non-crystalline As2Se3, one Ar atom, at one cell's bottleneck, in a ring of 6 As and 5 Se atoms, centred 2.1 Å from the nearest atom of the undisturbed glass, closest contact Ar to As 3.09 Å by r2SCAN+rVV10 (remark: not checked against measurements; a learned potential made the glass; the top is approximate, as no saddle converged) -> ZPE-corrected minus uncorrected permeation barrier 0.02 eV